When a substitutional P impurity at the O site (P_O) (next to 1 Hf, 2 La and 1 Sr) in rhombohedral SrLa2HfO6 (R3) (substitution level 1/18) is calculated with hybrid DFT (HSE06), the calculated widest gap near the Fermi level is 1.782 eV, the calculated gap between filled and empty levels is 1.476 eV, the net spin moment of the cell is 1 μB and the largest spin moment on one atom is 0.579 μB.